{"compound": "trigonal MoWS₃Se", "space_group": "#156", "system": "neutral Mo-site vacancy (V_Mo) (next to 3 S and 3 Se), 36-atom simulation cell, with respect to the elemental phases", "method": "PBE", "remark": "doubtful: it includes the strain energy of another functional's geometry", "E_f [eV]": 5.4}
{"compound": "cubic Pd₂SbHg", "space_group": "#225", "method": "revPBE", "density of states within about 0.4 eV of the Fermi energy [states/eV per atom]": 0.340}
{"compound": "trigonal ZrSeTe", "space_group": "#156", "system": "atomically thin sheet, 3L", "method": "PBE", "remark": "doubtful", "work function φ [eV]": 4.9}
{"compound": "trigonal AlSb", "space_group": "#156", "system": "neutral Sb-site vacancy (V_Sb), biaxial ε∥ = +1% on (0001), 36 atoms/cell", "method": "PBE", "average outward displacement of the defect's nearest neighbors [Å]": -0.292, "largest atomic shift in the host crystal [Å]": 0.693}
{"compound": "ZrSi2", "space_group": "Cmcm", "system": "(110) surface, 14.3 Å film", "lab value": "ZrSi2 (Cmcm): work function 4.1 eV", "method": "PBEsol", "work function φ [eV]": 3.2}
{"compound": "hexagonal ZrTaNb₂N₄", "space_group": "#187", "system": "neutral Zr-site vacancy (V_Zr), supercell of 32 atoms", "method": "r2SCAN", "density of states within about 0.4 eV of the Fermi energy [states/eV per atom]": 0.261}
{"compound": "monoclinic Zr₂Ta₅C₇", "space_group": "#12", "system": "B incorporated on the C sublattice (B_C) (site 3 of 4), substituted fraction x = 1/21", "method": "r2SCAN", "length of lattice vector a [Å]": 5.549, "unit cell dimension b [Å]": 3.202, "c-axis lattice parameter [Å]": 18.44, "average bond length at the dopant site (6 nearest neighbors) [Å]": 2.253, "atomic volume change ΔΩ/Ω0 [%]": 0.384}
{"compound": "CoPt2Ni", "space_group": "Pmmm", "system": "(110) surface, 6.4 Å film", "method": "BLYP", "net magnetization [μB/atom]": 0.9}
{"compound": "tetragonal Li₂ClF", "space_group": "#123", "system": "(110)-oriented surface, slab thickness = 7.1 Å", "method": "LDA", "ionization potential [eV]": 7.5}
{"compound": "antifluorite Li₂Se", "system": "(110)-oriented surface, slab thickness = 8.5 Å", "method": "HSE06@PBE", "calculated bandgap energy [eV]": 4.0}
{"compound": "rock-salt InN", "system": "(001)-oriented surface, slab thickness = 4.7 Å", "method": "WC", "density of states within about 0.2 eV of the Fermi energy [states/eV per atom]": 0.156}
{"compound": "trigonal HgTiN₂", "space_group": "#156", "system": "O incorporated on the N sublattice (O_N) (4-fold site), substituted fraction x = 1/18", "method": "MACE-MPA-0 (machine-learned potential)", "ΔE_sub [eV]": -3.0}